Simulation summary

the gas-phase oxidative addition Ru(CH2CHCHCH2)(CO)2 + CH4 → RuH(CH2CHCHCH2)(CH3)(CO)2
functional: ωB97X-D3(BJ)
atomic charge of Ru in the first reactant from Hirshfeld population analysis: 0.31 e
bond distance d(C–H) (reactant 2, reacting bond): 1.10 Å
second-reactant Mayer bond order for the C–H bond that undergoes reaction: 1.00
Hirshfeld charge of the carbon atom in the second reactant: -0.17 e